DFT results

rev-vdW-DF2//r2SCAN+rVV10 run on methylated amorphous SiO2 (a model of SiOCH), with 2.8 Si-CH3 and 1.4 OH per nm², inhibitor layer of tris(dimethylamino)(methyl)silane (bound by SiMe(NMe2)3 + H* → SiC5H15N2* + C2H7N), 1.45 nm² cell (remark: r2SCAN+rVV10 missed its lab check on layers' densities and losses; another form might fill its gaps; one patch of a glass that a learned potential made; the slab may have a lower form) finished: saturation coverage (until sites run out or further molecules gain over 0.5 eV less than the first) = 0.7 molecules per nm²
r2SCAN+rVV10 run on amorphous HfO2 with 6.7 OH per nm², inhibitor layer of aniline (bound by aniline + OH* → C6H6N* + H2O), 1.19 nm² cell (remark: this method missed its lab check on layers' densities and losses; one patch of a glass that a learned potential made; the full layer is unfavourable at 200 °C and 100 Pa) finished: saturation coverage (until sites run out or further molecules gain over 0.6 eV less than the first) = 4.2 molecules per nm²
ωB97M-V//r2SCAN+rVV10 run on amorphous Al2O3 with 7.2 OH per nm², inhibitor layer of butanoic acid (bound by nPrCOOH + OH* → C4H7O2* + H2O), 1.11 nm² cell (remark: r2SCAN+rVV10 missed its lab check on layers' densities and losses; one patch of a glass that a learned potential made; the slab has a lower form) finished: saturation coverage (until sites run out or further molecules gain over 1.0 eV less than the first) = 4.5 molecules per nm²
RPBE//r2SCAN+rVV10 run on bare W(110), inhibitor layer of 1-hexene (bound by BuCHCH2 → C6H11* + ½ H2), 1.48 nm² cell (remark: r2SCAN+rVV10 missed its lab check on layers' densities and losses) finished: saturation coverage (until sites run out or further molecules gain over 1.9 eV less than the first) = 3.4 molecules per nm²
RPBE//r2SCAN+rVV10 run on Cu (111), bare, inhibitor layer of phenol (bound by phenol → C6H5O* + ½ H2), lateral cell area: 1.48 nm² (remark: r2SCAN+rVV10 missed its lab check on layers' densities and losses; the full layer is bonded otherwise than a lone molecule) finished: saturation coverage (until sites run out or further molecules gain over 0.5 eV less than the first) = 4.7 molecules per nm²